DFT results

Interstitial Pd in HfZrO4 in P21 (an ordered alloy) was studied in DFT (r2SCAN), where its Bader charge of the Pd atom in charge state -3 equals -0.95 e and its Bader charge of the Pd atom in charge state -4 equals -1.17 e.

Within DFT (r2SCAN), a substitutional Pd impurity at the Ga site in ordered Ga$_{0.75}$Al$_{0.25}$P in P-43m (an ordered alloy) is found to have a Bader charge of the Pd atom in charge state -2 of -0.13 e and a Bader charge of the Pd atom in charge state -3 of -0.26 e.